First-principles data

* Sn₅Ge₃O₈ (space group Cm): rev-vdW-DF2 (remark: doubtful: the cell's symmetry or starting geometry may have kept it from a lower structure) minimum distance from O to its nearest neighbors 1.944 Å, longest O bond length in the first coordination shell 2.433 Å
* La₂LuAlO₆ (space group C2/m): DFT-r2SCAN minimum distance from O to its nearest neighbors 1.909 Å, longest O bond length in the first coordination shell 2.376 Å
* SnSi₂GeO₈ (space group C2): DFT-PBEsol minimum distance from O to its nearest neighbors 1.629 Å, longest O bond length in the first coordination shell 1.744 Å
* GeSi₃O₈ (space group C2/m): DFT-PBEsol minimum distance from O to its nearest neighbors 1.764 Å, longest O bond length in the first coordination shell 1.898 Å
* clinoenstatite (MgSiO₃) (space group P2₁/c): DFT-r2SCAN minimum distance from O to its nearest neighbors 1.589 Å, longest O bond length in the first coordination shell 1.681 Å
* Hf₂ZrTiO₈ (space group Cm): DFT-r2SCAN minimum distance from O to its nearest neighbors 1.934 Å, longest O bond length in the first coordination shell 2.194 Å
* NbVO5 (space group Cm), +3% biaxial strain in the (001) plane: DFT-PBEsol (remark: doubtful) minimum distance from O to its nearest neighbors 1.607 Å, longest O bond length in the first coordination shell 2.155 Å
* MgZn3O4 (space group Cm): DFT-PBE minimum distance from O to its nearest neighbors 1.981 Å, longest O bond length in the first coordination shell 2.019 Å
* Li2HfO3 (space group C2/m): DFT (LDA) minimum distance from O to its nearest neighbors 1.886 Å, longest O bond length in the first coordination shell 2.146 Å
* HfTiO₄ (space group Cm): DFT-PBE minimum distance from O to its nearest neighbors 1.738 Å, longest O bond length in the first coordination shell 2.358 Å
* CdSnO₃ (space group C2/m): DFT-PBEsol minimum distance from O to its nearest neighbors 1.998 Å, longest O bond length in the first coordination shell 2.301 Å
* Sr₂TaSnO₆ (space group P4/mmm), external pressure of 4.5 GPa: DFT-PBE (remark: doubtful) minimum distance from O to its nearest neighbors 1.958 Å, longest O bond length in the first coordination shell 2.155 Å
* BaSrTi₂O₆ (space group I4mm), under uniaxial strain of +4.5% in the [100] direction: DFT-PBEsol (remark: doubtful) minimum distance from O to its nearest neighbors 1.899 Å, longest O bond length in the first coordination shell 2.004 Å
* ZrWO₅ (space group Pm): DFT-PBEsol minimum distance from O to its nearest neighbors 1.779 Å, longest O bond length in the first coordination shell 2.155 Å
* PbGeO3 (space group Cm): DFT (LDA) minimum distance from O to its nearest neighbors 1.738 Å, longest O bond length in the first coordination shell 2.152 Å
* TiO2(B) (space group C2/m): DFT-PBE minimum distance from O to its nearest neighbors 1.773 Å, longest O bond length in the first coordination shell 2.162 Å